First-principles data

Q: What does ωB97M-V//ωB97X-D3(BJ) give for gaseous Hf(NH2)2(NMe2) (name: diamido(dimethylamido)hafnium) (remark: not checked against measurements)?
A: The IP_vert is 5.72 eV, the AIE is 5.57 eV, the electron affinity (vertical) is 0.03 eV, the adiabatic electron affinity (AEA) is 0.21 eV and the negative-ion vertical detachment energy is 0.41 eV.